cubic CuMgNiY(110) surface in F-43m, No. 216, 4.6 Å thick layer by HISS+SOC -> electron work function 2.80 eV
HfTi3C2N2 in P4mm, (110) surface, 4.4 Å film by HSE06 hybrid DFT -> density of states N(E) averaged over approximately EF ± 0.2 eV 0.250 states/eV per atom